Computed values

| Crystal | Space group | System | Theory | Remark | Result |
|---|---|---|---|---|---|
| MoVS4 | P-6m2 | - | r2SCAN+rVV10+SOC | - | density of states within about 0.2 eV of the Fermi level 0.153 states/eV per atom; largest spin moment on one atom 0.998 μB; largest orbital moment on one atom, in size 0.006 μB |
| Hf2ZrN | Cmmm | -1.2% uniaxial strain along [010] | WC | - | density of states within about 0.2 eV of the Fermi level 0.440 states/eV per atom; mean Fermi velocity 3.980 10⁵ m/s |
| Ta2ZrSi2C5 | P3m1 | - | HSE06 | - | density of states within about 0.2 eV of the Fermi level 0.184 states/eV per atom |
| Zr2TiCu | P4/mmm | biaxial ε_∥ = +1%, (100) plane | HSE06 | - | density of states within about 0.2 eV of the Fermi level 0.544 states/eV per atom; mean Fermi velocity 3.368 10⁵ m/s; energy relative to the unstrained cell 1.985 meV/atom; mean in-plane stress, positive in tension 1.750 GPa |
| Mn8N | Fm-3m | - | optB86b-vdW | doubtful: the result may owe much to the strain of another method's geometry | density of states within about 0.2 eV of the Fermi level 1.419 states/eV per atom; spin polarisation near the Fermi level 6.33 %; largest spin moment on one atom 3.447 μB |
| Zn4N2BrI | R-3m | - | r²SCAN | - | density of states within about 0.2 eV of the Fermi level 0.085 states/eV per atom |
| MgScPt | I4mm | - | WC | - | density of states within about 0.2 eV of the Fermi level 0.351 states/eV per atom; mean Fermi velocity 5.035 10⁵ m/s |
| scandium digermanide | Cmcm | - | AM05 | - | density of states within about 0.2 eV of the Fermi level 0.411 states/eV per atom |